Simulation summary

[LDA on r2SCAN+rVV10 geometries] I41/amd TiO2 (anatase) as a freestanding (100) slab 8 cation layers thick, under +2% biaxial strain, clean surfaces (remark: not checked against measurements; these methods wrongly put other TiO2 phases below rutile): energy relative to the bulk rutile (P42/mnm) phase without strain = 283.0 meV per cation, energy of the equally strained crystal that it was cut from relative to the bulk rutile (P42/mnm) phase without strain = 8 meV per cation